Calculated properties

| compound | symmetry | theory | average volume per atom [Å³ per atom] |
|---|---|---|---|
| trigonal CsScTe₂ | P3̄m1 | r2SCAN+rVV10 | 35.7 |